Ca-Ti co-doped wurtzite AlN with 4.17% Ca and 4.17% Ti on the cation sites, cell and ions relaxed to zero stress, single Al<sub>44</sub>Ca<sub>2</sub>Ti<sub>2</sub>N<sub>48</sub> SQS cell
functional: r2SCAN+rVV10
average Born effective charge of N perpendicular to the c axis: -2.57 e
average Born effective charge of N, ∥ c: -2.74 e